| Compound | System | Functional | Remark | Shortest distance from Nb to N [Å] | Mean change in the bond vectors far from the dopants [Å] |
|---|---|---|---|---|---|
| T-phase (P42/nmc) HfO2 (101) film with 6 layers of metal ions and vacuum on both sides | indexed on a 3.6 × 3.6 × 5.2 Å cell, bare, doped with 1 Nb for Hf and 1 N for O per 45 Å² cell, dopants in the outermost cation layer | r²SCAN+rVV10 | not checked against measurements; the doped film is only metastable | 1.94 | 0.01 |